DFT results

Compound & Space group & Case & Functional & D(E) averaged from about 0.4 eV below to about 0.4 eV above E$_F$ [states/eV per atom] & E$_{strain}$ [meV per atom] & Shear stress [GPa] \\
\hline
BiNi$_9$O$_3$Sb$_2$ & P-3m1, no. 164 & +1.2% shear strain between [0001] and [1-100] & PBEsol & 0.785 & 0.030 & 0.069 \\